DFT results

MgAgAs-type LuNiSb(1 1 0), 8.7 Å thin film / MACE-MPA-0 (machine-learned potential) / surface energy: 1.13 J/m2